Calculated properties

We ran ωB97X-D3(BJ) on gaseous VH(vinyl)3⁺ (triplet, rearranged, cation of: hydridotrivinylvanadium) and found that its d_min(V–H) is 1.979 Å and its d_min(V–C) is 1.933 Å.